Calculated properties

We ran DFT-r2SCAN on rhombohedral Ba$_{2}$PtGa [R3m] (remark: doubtful) and found that its ⟨v$_{F}$⟩ is 2.367 10⁵ m/s. When tetragonal V$_{2}$WRh [P4/mmm] is calculated with DFT-r2SCAN (remark: doubtful), the ⟨v$_{F}$⟩ is 2.542 10⁵ m/s. When tetragonal MgSc$_{2}$Fe [P4/mmm] is calculated with MS1 (remark: doubtful), the ⟨v$_{F}$⟩ is 3.183 10⁵ m/s. We ran DFT-PBEsol on cubic Rh$_{3}$Ni [Pm$\bar{3}$m] (remark: doubtful) and found that its ⟨v$_{F}$⟩ is 3.411 10⁵ m/s. We ran r2SCAN+rVV10 on cubic Pd$_{3}$Cu [Pm$\bar{3}$m] (remark: doubtful) and found that its ⟨v$_{F}$⟩ is 3.470 10⁵ m/s. When ScZrRuIr [F-43m] is calculated with OFR2 (remark: doubtful), the ⟨v$_{F}$⟩ is 3.676 10⁵ m/s. When tetragonal Ag$_{2}$Sn [I4/mmm] is calculated with OFR2 (remark: doubtful), the ⟨v$_{F}$⟩ is 9.501 10⁵ m/s. We ran DFT-PBEsol on Ag2ErIn [#225] (remark: doubtful) and found that its ⟨v$_{F}$⟩ is 1.552 10⁵ m/s. We ran r2SCAN+SOC on tetragonal Zr$_{3}$Au [P4/mmm] (remark: doubtful) and found that its ⟨v$_{F}$⟩ is 2.828 10⁵ m/s. We ran DFT-r2SCAN on hexagonal ScPo [P6$_{3}$/mmc] (remark: doubtful) and found that its ⟨v$_{F}$⟩ is 2.844 10⁵ m/s. When tetragonal ScZrInGa [P4mm] is calculated with DFT-PBEsol (remark: doubtful), the ⟨v$_{F}$⟩ is 2.535 10⁵ m/s. When tetragonal YZrCo$_{2}$ [P4/mmm] is calculated with r2SCAN-L (remark: doubtful), the ⟨v$_{F}$⟩ is 4.953 10⁵ m/s. When orthorhombic LaYNiCu [Amm2] is calculated with DFT (LDA) (remark: doubtful), the ⟨v$_{F}$⟩ is 3.099 10⁵ m/s. We ran HSE03 on La2PtSe [R-3m] (remark: doubtful) and found that its ⟨v$_{F}$⟩ is 3.192 10⁵ m/s. We ran DFT-PBEsol on cubic HfZrRuRh [F$\bar{4}$3m] (remark: doubtful) and found that its ⟨v$_{F}$⟩ is 4.008 10⁵ m/s. We ran DFT-PBEsol on trigonal AuAgCuIn [P3m1] (remark: doubtful) and found that its ⟨v$_{F}$⟩ is 8.949 10⁵ m/s. We ran DFT-r2SCAN on tetragonal Sc$_{2}$HfGa [P4/mmm] (remark: doubtful) and found that its ⟨v$_{F}$⟩ is 3.027 10⁵ m/s. We ran HSE03 on tetragonal MgSc$_{2}$Ir [P4/mmm] (remark: doubtful) and found that its ⟨v$_{F}$⟩ is 4.880 10⁵ m/s. When TaNbWRu [F-43m] is calculated with TASK, the ⟨v$_{F}$⟩ is 4.097 10⁵ m/s. We ran DFT-r2SCAN on L12 MnPd3 [Pm-3m] (remark: doubtful) and found that its ⟨v$_{F}$⟩ is 3.816 10⁵ m/s. We ran r2SCAN-L on cubic ScTaRuFe [F$\bar{4}$3m] (remark: doubtful) and found that its ⟨v$_{F}$⟩ is 2.940 10⁵ m/s. When tetragonal AgCu$_{3}$ [P4/mmm] is calculated with DFT-r2SCAN (remark: doubtful), the ⟨v$_{F}$⟩ is 9.468 10⁵ m/s. When Y$_{2}$C electride is calculated with WC, the ⟨v$_{F}$⟩ is 2.165 10⁵ m/s. When rhombohedral BaIr [R$\bar{3}$m] is calculated with DFT-PBEsol, the ⟨v$_{F}$⟩ is 2.782 10⁵ m/s, the spin polarization ratio near the Fermi energy is 4.47 % and the largest atomic spin magnetic moment is 0.101 μ_B.